- free-standing HfO₂ slab (parent phase: monoclinic P21/c, orientation: (001), cation layers: 6), 2×1 cell, bare, doped with 1 N for O and 1 F for O per 53 Å² cell, dopants in the middle layers: r2SCAN+rVV10 (remark: not checked against measurements; the k-mesh can miss a band edge) ionisation energy (face with the higher vacuum level) 7.41 eV, ionisation energy (face with the lower vacuum level) 6.95 eV, electron affinity (face with the higher vacuum level) 3.66 eV, electron affinity (face with the lower vacuum level) 3.20 eV, calculated band gap (counting any surface states) 3.75 eV
- a free-standing (111) film of 6 cation layers cut from polar orthorhombic (Pca21) ZrO2, polar axis c, with 1 × (OH⁻ added on the positive face and H⁺ added on the negative face), doped with 1 Al for Zr and 1 interstitial H per 46 Å² cell, dopants in the middle layers: r2SCAN+rVV10 (remark: not checked against measurements; sensitive to the arrangement of H; the k-mesh can miss a band edge) ionisation energy (polarization's positive face) 6.55 eV, ionisation energy (polarization's negative face) 6.27 eV, electron affinity (polarization's positive face) 2.45 eV, electron affinity (polarization's negative face) 2.17 eV, calculated band gap (counting any surface states) 4.10 eV
- freestanding (101)-oriented tetragonal ZrO₂ (P42/nmc) thin film with a thickness of 6 cation layers, indexed on a 3.6 × 3.6 × 5.2 Å cell, with 2 H2O taken up on each face, doped with 2 Y for Zr and 1 O vacancy per 45 Å² cell, dopants in the second cation layer: r2SCAN+rVV10 (remark: not checked against measurements; includes a lasting rearrangement of the host; sensitive to the arrangement of H; the k-mesh can miss a band edge) ionisation energy (face near the dopants) 6.12 eV, ionisation energy (far face) 6.88 eV, electron affinity (face near the dopants) 1.85 eV, electron affinity (far face) 2.61 eV, calculated band gap (counting any surface states) 4.27 eV
- free-standing Hf₀.₅Zr₀.₅O₂ slab (parent phase: monoclinic P21/c, orientation: (111), cation layers: 6), plane-by-plane Hf–Zr alternation, no passivation, Y_Hf ×2 and V_O ×1 per 49 Å², dopants in the outermost cation plane: r2SCAN+rVV10 (remark: not checked against measurements; the k-mesh can miss a band edge) ionisation energy (face near the dopants) 6.70 eV, ionisation energy (far face) 7.05 eV, electron affinity (face near the dopants) 2.54 eV, electron affinity (far face) 2.89 eV, calculated band gap (counting any surface states) 4.16 eV
- free-standing ZrO₂ slab (parent phase: monoclinic P21/c, orientation: (001), cation layers: 6), (2×1) surface supercell, unpassivated, 1 Mg_Zr + 1 V_O per 54 Å², dopants in the top cation layer: r2SCAN+rVV10 (remark: not checked against measurements; the k-mesh can miss a band edge) ionisation energy (face near the dopants) 7.25 eV, ionisation energy (far face) 7.83 eV, electron affinity (face near the dopants) 3.25 eV, electron affinity (far face) 3.82 eV, calculated band gap (counting any surface states) 4.00 eV
- free-standing (211) slab of antipolar orthorhombic (Pbca) ZrO₂ with 5 cation layers, Miller indices referred to a 10.1 × 5.3 × 5.1 Å cell, 3 HF adsorbed per 91 Å² surface cell on each side: r2SCAN+rVV10 (remark: not checked against measurements; sensitive to the arrangement of H; the k-mesh can miss a band edge) ionisation energy (mean of both faces) 7.16 eV, electron affinity (mean of both faces) 2.76 eV, calculated band gap (counting any surface states) 4.41 eV
- Pbcn Hf₀.₅Zr₀.₅O₂ (111) slab in vacuum (8 cation layers), Miller indices referred to a 4.9 × 5.7 × 5.2 Å cell, alternating Hf and Zr planes, clean surface: one-shot HSE06 on r2SCAN+rVV10 orbitals and geometries (remark: this method missed its lab check; it may have no barrier to the lower form; only metastable; the k-mesh can miss a band edge) ionisation energy (from the bulk band edge, face with the higher vacuum level) 8.62 eV, ionisation energy (from the bulk band edge, face with the lower vacuum level) 8.37 eV
- a free-standing (110) film of 6 cation layers cut from rutile (P42/mnm) TiO2, 2×1 cell, bare, doped with 1 Ge for Ti per 38 Å² cell, dopants in the outermost cation layer: one-shot HSE06 on r2SCAN+rVV10 orbitals and geometries (remark: not checked against measurements; the k-mesh can miss a band edge) ionisation energy (face near the dopants) 8.33 eV, ionisation energy (far face) 8.31 eV
- a free-standing (110) film of 6 cation layers cut from rutile (P42/mnm) TiO2, 2×1 cell, bare, doped with 1 Ba for Ti and 1 O vacancy per 38 Å² cell, dopants in the outermost cation layer: one-shot HSE06 on r2SCAN+rVV10 orbitals and geometries (remark: not checked against measurements; the k-mesh can miss a band edge) ionisation energy (face near the dopants) 7.06 eV, ionisation energy (far face) 8.34 eV
- free-standing SnO₂(110) thin film (rutile, P42/mnm, 6 cation layers), 2×1 cell, bare faces, 1 zinc in place of tin and 1 oxygen vacancy per 43 Å² cell, dopants in the middle layers: r2SCAN+rVV10 (remark: not checked against measurements; the k-mesh can miss a band edge) ionisation energy (mean of both faces) 7.76 eV, electron affinity (mean of both faces) 6.58 eV, calculated band gap (counting any surface states) 1.18 eV
- a free-standing (001) film of 6 cation layers cut from polar orthorhombic (Pca21) Hf0.5Zr0.5O2, polar axis c, Hf and Zr in alternate planes, 1×2 cell, with 2 × (OH⁻ added on the positive face and H⁺ added on the negative face), doped with 1 Mg for Hf and 1 O vacancy per 53 Å² cell, dopants in the outermost cation layer at the polarization's negative face: one-shot HSE06 on r2SCAN+rVV10 orbitals and geometries (remark: not checked against measurements; includes a lasting rearrangement of the host; sensitive to the arrangement of H; the k-mesh can miss a band edge) ionisation energy (polarization's positive face) 7.43 eV, ionisation energy (polarization's negative face) 6.43 eV, electron affinity (polarization's positive face) 2.19 eV, electron affinity (polarization's negative face) 1.19 eV, calculated band gap (counting any surface states) 5.24 eV
- freestanding (100)-oriented ZrO₂ thin film 6 cation layers thick, cut from the ferroelectric orthorhombic Pca2_1 phase, polar axis c, 1×2 cell, bare, 1 Ba for Zr and 1 O vacancy per 51 Å² cell, dopants in the middle layers: r2SCAN+rVV10 (remark: not checked against measurements; the k-mesh can miss a band edge) ionisation energy (face with the higher vacuum level) 7.57 eV, ionisation energy (face with the lower vacuum level) 6.75 eV, electron affinity (face with the higher vacuum level) 4.30 eV, electron affinity (face with the lower vacuum level) 3.47 eV, calculated band gap (counting any surface states) 3.28 eV
- a free-standing (-111) film of 6 cation layers cut from monoclinic (P21/c) ZrO2, with 2 H2O taken up on each face, doped with 2 Gd for Zr and 1 O vacancy per 44 Å² cell, dopants in the second cation layer: r2SCAN+rVV10 (remark: not checked against measurements; sensitive to the arrangement of H; the k-mesh can miss a band edge; 4f levels left out) ionisation energy (face near the dopants) 6.20 eV, ionisation energy (far face) 6.60 eV, electron affinity (face near the dopants) 1.95 eV, electron affinity (far face) 2.34 eV, calculated band gap (counting any surface states) 4.25 eV
- free-standing Hf₀.₅Zr₀.₅O₂ slab (parent phase: monoclinic P21/c, orientation: (-111), cation layers: 6), plane-by-plane Hf–Zr alternation, no passivation, Zn_Hf ×1 and V_O ×1 per 44 Å², dopants in the outermost cation plane: r2SCAN+rVV10 (remark: not checked against measurements; the k-mesh can miss a band edge) ionisation energy (face near the dopants) 6.92 eV, ionisation energy (far face) 6.83 eV, electron affinity (face near the dopants) 2.97 eV, electron affinity (far face) 2.88 eV, calculated band gap (counting any surface states) 3.95 eV
- a free-standing (001) film of 6 cation layers cut from monoclinic (P21/c) ZrO2, 2×1 cell, bare, doped with 1 Si for Zr per 54 Å² cell, dopants in the outermost cation layer: one-shot HSE06 on r2SCAN+rVV10 orbitals and geometries (remark: not checked against measurements; the k-mesh can miss a band edge) ionisation energy (face near the dopants) 8.62 eV, ionisation energy (far face) 8.86 eV, electron affinity (face near the dopants) 3.13 eV, electron affinity (far face) 3.37 eV, calculated band gap (counting any surface states) 5.49 eV
- free-standing Hf₀.₅Zr₀.₅O₂ slab (parent phase: monoclinic P21/c, orientation: (-111), cation layers: 6), Hf and Zr in alternate planes, bare, 1 Ca on Hf sites and 1 O vacancy per 44 Å² cell, dopants in the second cation layer: r2SCAN+rVV10 (remark: not checked against measurements; includes a move of the O vacancy to the surface; the k-mesh can miss a band edge) ionisation energy (face near the dopants) 6.09 eV, ionisation energy (far face) 6.82 eV, electron affinity (face near the dopants) 2.33 eV, electron affinity (far face) 3.07 eV, calculated band gap (counting any surface states) 3.76 eV
- freestanding (101)-oriented tetragonal HfO₂ (P42/nmc) thin film with a thickness of 6 cation layers, indexed on a 3.6 × 3.6 × 5.2 Å cell, with 2 H2O taken up on each face, doped with 1 Si for Hf per 45 Å² cell, dopants in the outermost cation layer at the face with the lower vacuum level before doping: one-shot HSE06 on r2SCAN+rVV10 orbitals and geometries (remark: not checked against measurements; includes the doped film's leaving its phase; sensitive to the arrangement of H; the k-mesh can miss a band edge) ionisation energy (face with the higher vacuum level before doping) 7.72 eV, ionisation energy (face with the lower vacuum level before doping) 5.99 eV, electron affinity (face with the higher vacuum level before doping) 2.94 eV, electron affinity (face with the lower vacuum level before doping) 1.21 eV, calculated band gap (counting any surface states) 4.79 eV
- free-standing TiO₂(110) thin film (rutile, P42/mnm, 6 cation layers), (2×1) surface supercell, unpassivated, 2 N_O + 1 V_O per 38 Å², dopants in the subsurface (second) cation layer: r2SCAN+rVV10 (remark: not checked against measurements; the k-mesh can miss a band edge) ionisation energy (face near the dopants) 6.50 eV, ionisation energy (far face) 7.52 eV, electron affinity (face near the dopants) 4.68 eV, electron affinity (far face) 5.69 eV, calculated band gap (counting any surface states) 1.82 eV
- a free-standing (111) film of 6 cation layers cut from polar orthorhombic (Pca21) HfO2, polar axis c, 1×2 cell, with 2 × (OH⁻ added on the positive face and H⁺ added on the negative face), doped with 2 La for Hf and 1 O vacancy per 90 Å² cell, dopants in the middle layers: r2SCAN+rVV10 (remark: not checked against measurements; sensitive to the arrangement of H; the k-mesh can miss a band edge) ionisation energy (polarization's positive face) 5.69 eV, ionisation energy (polarization's negative face) 6.30 eV, electron affinity (polarization's positive face) 1.91 eV, electron affinity (polarization's negative face) 2.52 eV, calculated band gap (counting any surface states) 3.78 eV
- free-standing (0001) La₂O₃ slab (hexagonal, P-3m1) comprising 6 cation layers, orientation referred to a 3.9 × 3.9 × 6.1 Å cell, 2×2 in-plane repeat, clean slab, 1 Y replacing La per 53 Å² lateral cell, dopants in the central slab layers: r2SCAN+rVV10 (remark: not checked against measurements; the k-mesh can miss a band edge) ionisation energy (face with the higher vacuum level) 5.74 eV, ionisation energy (face with the lower vacuum level) 5.61 eV, electron affinity (face with the higher vacuum level) 1.42 eV, electron affinity (face with the lower vacuum level) 1.30 eV, calculated band gap (counting any surface states) 4.31 eV
- free-standing rock-salt (Fm-3m) GaN(110) slab with 10 cation layers, 2×2 in-plane cell, uptake of 5 H₂O per face per 50 Å²: r2SCAN+rVV10 (remark: the same calculation in HSE06 missed its lab check; sensitive to the arrangement of H; the k-mesh can miss a band edge) ionisation energy (from the bulk band edge, mean of both faces) 3.50 eV
- freestanding (101)-oriented tetragonal HfO₂ (P42/nmc) thin film with a thickness of 6 cation layers, indexed on a 3.6 × 3.6 × 5.2 Å cell, with 2 H2O taken up on each face, doped with 2 Gd for Hf and 1 O vacancy per 45 Å² cell, dopants in the second cation layer at the face with the lower vacuum level before doping: r2SCAN+rVV10 (remark: not checked against measurements; sensitive to the arrangement of H; the k-mesh can miss a band edge; 4f levels left out) ionisation energy (face with the higher vacuum level before doping) 6.92 eV, ionisation energy (face with the lower vacuum level before doping) 5.60 eV, electron affinity (face with the higher vacuum level before doping) 2.80 eV, electron affinity (face with the lower vacuum level before doping) 1.48 eV, calculated band gap (counting any surface states) 4.13 eV
- a free-standing (0001) film of 7 cation layers cut from wurtzite (P63mc) AlN, 2×2 cell, with 3 × (OH⁻ added on the positive face and H⁺ added on the negative face), doped with 1 Sc for Al per 33 Å² cell, dopants in the outermost cation layer at the polarization's positive face: one-shot HSE06 on r2SCAN+rVV10 orbitals and geometries (remark: not checked against measurements; includes a lasting rearrangement of the host; sensitive to the arrangement of H; the k-mesh can miss a band edge) ionisation energy (polarization's positive face) 5.88 eV, ionisation energy (polarization's negative face) 3.96 eV, electron affinity (polarization's positive face) 2.74 eV, electron affinity (polarization's negative face) 0.82 eV, calculated band gap (counting any surface states) 3.14 eV
- a free-standing (001) film of 6 cation layers cut from θ (C2/m) Al2O3, indexed on a 11.8 × 2.9 × 5.6 Å cell, in-plane lattice relaxed, with areas as cut, bare: r2SCAN+rVV10 (remark: the same calculation in HSE06 missed its lab check; the k-mesh can miss a band edge) ionisation energy (from the bulk band edge, mean of both faces) 10.20 eV